Simulation summary

## α-Ge3N4
DFT (PBEsol) results
lattice constant a: 8.230 Å
lattice constant c: 5.951 Å
density: 5.212 g/cm³
mean distance to the nearest neighbour: 1.836 Å
shortest distance from N to its first shell of neighbours: 1.829 Å
longest distance from N to its first shell of neighbours: 1.852 Å
experimental value: a = 8.196, c = 5.93 Å (α), density = 5.25 g/cm³ (α)

## monoclinic ordered W0.8Mo0.2N (space group No. 8), pressurized to 8 GPa
DFT (r2SCAN) results
lattice constant a: 12.50 Å
lattice constant b: 2.838 Å
lattice constant c: 5.703 Å
density: 14.91 g/cm³
mean distance to the nearest neighbour: 2.158 Å
shortest distance from W to its first shell of neighbours: 2.133 Å

## monoclinic InGaAl4N6 (space group No. 8), +1.6% isotropic strain within the (100) plane
DFT (PBEsol) results
lattice constant a: 11.60 Å
lattice constant b: 3.236 Å
lattice constant c: 7.684 Å
density: 4.499 g/cm³
mean distance to the nearest neighbour: 1.923 Å
shortest distance from In to its first shell of neighbours: 2.105 Å

## Mo2Ru3 (space group R-3m), -1% biaxial strain in the (10-10) plane
DFT (PBE) results
lattice constant a: 2.758 Å
lattice constant c: 33.32 Å
density: 11.35 g/cm³
mean distance to the nearest neighbour: 2.717 Å
shortest distance from Ru to its first shell of neighbours: 2.715 Å
longest distance from Ru to its first shell of neighbours: 2.758 Å

## monoclinic W2Re2SSe7 (space group No. 6)
r2SCAN+D3(BJ) results
lattice constant a: 5.719 Å
lattice constant b: 3.242 Å
lattice constant c: 12.99 Å
density: 9.137 g/cm³
mean distance to the nearest neighbour: 2.472 Å
β of the conventional cell: 90.24 °

## orthorhombic TmEu2Fe6Sn5 (space group No. 71)
PBE+U results
lattice constant a: 4.423 Å
lattice constant b: 10.13 Å
lattice constant c: 12.65 Å

## Ta2Nb5VN8 (space group P3m1)
DFT (r2SCAN) results
lattice constant a: 3.148 Å
lattice constant c: 23.77 Å
density: 8.051 g/cm³
mean distance to the nearest neighbour: 1.955 Å
shortest distance from V to its first shell of neighbours: 1.854 Å
longest distance from V to its first shell of neighbours: 1.920 Å

## triclinic Na3CuV3O8 (space group No. 2)
PBE+U results
lattice constant a: 5.926 Å
lattice constant b: 6.045 Å
lattice constant c: 6.418 Å